formula, system, method, remark, result
amorphous InGaZnO4 of low density (5.24 g/cm³), "O atom (bonded to 2 Ga and 1 Zn; 2.90 Å from the defect) at interstitial H (charge -1; as H on metal; nearest metals Zn at 1.6 Å, In at 2.0 Å, Ga at 2.9 Å, Ga at 3.1 Å and In at 3.3 Å)", LAK on r²SCAN geometries, such values missed their lab check; a learned potential made the glass; usually not the lowest form at this charge, quadrupole coupling C_Q of ¹⁷O 5.59 MHz
amorphous SiO2 with 4.1 OH per nm², "reaction O-SiH3* + H2O → O-SiH2(OH)* + H2 (co-reactant's ligand exchange; following O-H* + SiH3(NiPr2) → O-SiH3* + HNiPr2; the grafted Si is bonded to one O of the surface), 1.45 nm² cell", transition-state theory on rev-vdW-DF2//r²SCAN+rVV10, r2SCAN+rVV10 missed its lab check on barriers; one patch of a glass that a learned potential made, "log10 of the rate constant of crossing the barrier in s⁻¹ (from the adsorbed state, 300 °C) 0.9; log10 of the rate constant of crossing the barrier in s⁻¹ (from the adsorbed state, 400 °C) 2.2"
rutile TiO2 with 1 Ti replaced by Zr in a supercell of 8 formula units, "fully strained epitaxial (101) film on MoO2, P1 phase, ideal rutile axes", LDA, the same calculation in PBEsol on the r2SCAN+rVV10 structure missed its lab check; for one orientation of the dopants, optical permittivity along a 6.31; optical permittivity along b 6.59; optical permittivity along c 8.09
Si30C10O55H30 model of organosilicate glass (SiCOH) with a methyl-to-silicon ratio of 1:3, "reaction Si-CH3 + H2O → Si-OH + CH4 of one molecule with one Si-CH3 bond, at one 1.83 Å bond picked as typical, with the attacked Si bonded to O at 1.61, O at 1.62, O at 1.64 and C at 1.83 Å, and the leaving C to 3 H and 1 Si at angles of 110°, 111° and 112° to the bond", rev-vdW-DF2 on r²SCAN+rVV10 geometries, not checked against measurements; the glass is a bond-switching model, energy of the molecule beside the bond before it reacts (relative to the free gas and the empty glass) -0.25 eV
beta-Si3N4 (0001) with 6.0 OH and 6.0 NH groups per nm², "reaction N-H* + Hf(NMe2)4 → N-Hf(NMe2)3* + HNMe2 (Hf(NMe2)4 = tetrakis(dimethylamido)hafnium) at a full inhibitor layer of bis(dimethylamino)dimethylsilane (bound by SiMe2(NMe2)2 + H* → SiC4H12N* + C2H7N; 2.0 per nm²), less one molecule per cell,, A = 1.50 nm² per cell", r²SCAN+rVV10, not checked against measurements; an unconfirmed saddle; other bonds change too; the slab has a lower form, "transition-state energy (relative to the separated reactants) 0.68 eV; activation barrier (from the adsorbed state) 1.84 eV; shift of the transition-state energy by the inhibitor (inhibited less uninhibited surface, each at its best site) 1.03 eV"
gas-phase dissociative ionization e⁻ + ZnEt(SH) → ZnEt + SH⁺ + 2 e⁻, -, CCSD(T)//ωB97X-D3(BJ), not checked against measurements, thermochemical threshold energy at 0 K 14.07 eV
unsupported (001) nanosheet comprising 6 cationic layers of orthorhombic Pca21-Hf0.5Zr0.5O2, "polar axis c, Hf and Zr in alternate planes, 1×2 cell, with 2 × (OH⁻ added on the positive face and H⁺ added on the negative face), doped with 1 La for Hf and 1 interstitial H per 53 Å² cell, dopants in the outermost cation layer at the polarization's negative face", r²SCAN on r²SCAN+rVV10 geometries, the same calculation in r2SCAN+rVV10 missed its lab check; includes a lasting rearrangement of the host with the dopants in the middle, segregation energy from the film's middle (negative if favorable) -2.203 eV per La
single Co adatom on one pseudomorphic layer of Ag grown on Mo(110), -, transition-state theory on PBEsol with r²SCAN+rVV10's prefactor, not checked against measurements; the clean slab's structure differs between functionals; the added element's arrangement is assumed, rate per path of hopping in the easiest direction (25 °C) 4.3e+06 s⁻¹; rate per path of hopping in the easiest direction (100 °C) 6.2e+07 s⁻¹; rate per path of hopping in the easiest direction (250 °C) 1.3e+09 s⁻¹; rate per path of hopping in the easiest direction (400 °C) 7e+09 s⁻¹